Calculated properties

With HISS, we obtain for a defect pair of the carbon vacancy and magnesium substituting for silicon (V_C–Mg_Si) in 4H-SiC (on the hexagonal site of C and the quasi-cubic site of Si, net spin 0 μB at charge 0 and 1 μB at charge -1) a ΔQ in the one-dimensional configuration coordinate diagram (0/-1) of 1.45 amu^½ Å and a largest shift in atomic position between the relaxed 0 and -1 charge states of 0.15 Å.
Calculations on Mn on Ga's site in InGaZnO4 (P2/m) (with its cations ordered, net spin 2 μB at charge +2 and 3 μB at charge +1) with r2SCAN (remark: one charge would lose its carrier to a band) yield a ΔQ in the one-dimensional configuration coordinate diagram (+2/+1) of 2.35 amu^½ Å and a largest shift in atomic position between the relaxed +2 and +1 charge states of 0.15 Å.
With HSE06, we obtain for interstitial Ta in diamond cubic Si (Fd-3m) (net spin 2 μB at charge +1 and 1 μB at charge 0) (remark: the spin is unsure) a ΔQ in the one-dimensional configuration coordinate diagram (+1/0) of 1.11 amu^½ Å and a largest shift in atomic position between the relaxed +1 and 0 charge states of 0.08 Å.
Calculations on interstitial W in wurtzite GaN (P63mc) (net spin 1 μB at charge +5 and 0 μB at charge +4) with HISS (remark: an unsure charge correction) yield a ΔQ in the one-dimensional configuration coordinate diagram (+5/+4) of 1.80 amu^½ Å and a largest shift in atomic position between the relaxed +5 and +4 charge states of 0.11 Å.
Calculations on a vacancy of O in cubic Y2O3 (Ia-3) (net spin 1 μB at charge +1 and 0 μB at charge 0) with HISS yield a ΔQ in the one-dimensional configuration coordinate diagram (+1/0) of 1.75 amu^½ Å and a largest shift in atomic position between the relaxed +1 and 0 charge states of 0.08 Å.
Calculations on Cr on Si's site in alpha-quartz SiO2 (P3221) (net spin 2 μB at charge 0 and 3 μB at charge -1) with r2SCAN yield a ΔQ in the one-dimensional configuration coordinate diagram (0/-1) of 3.90 amu^½ Å and a largest shift in atomic position between the relaxed 0 and -1 charge states of 0.35 Å.
Calculations on O interstitial near the amorphous Al₂O₃/amorphous InGa₃Zn₂O₈ interface (0.9 Å into the amorphous InGa3Zn2O8 from interface 2, bonded to 1 Al + 1 In + 1 O at charge +2, bonded to 1 Ga + 1 In + 1 Zn at charge -2) with HSE06 (remark: one site in one model; the glass itself may hold the carrier; not converged with the cell's size; this method missed its lab check; includes rebonding) yield a ΔQ = (Σ mi ΔR_i²)^½ between charge states +2 and 0 of 15.2 amu^½ Å.
With HISS, we obtain for nitrogen substituting for oxygen (N_O) in monoclinic HfO₂ (on the O site with 3 Hf neighbours at a mean 2.08 Å, net spin 0 μB at charge +3 and 1 μB at charge +2, in a metastable form at charge +2) (remark: one charge is never the lowest (negative U)) a ΔQ in the one-dimensional configuration coordinate diagram (+3/+2) of 5.55 amu^½ Å and a largest shift in atomic position between the relaxed +3 and +2 charge states of 0.85 Å.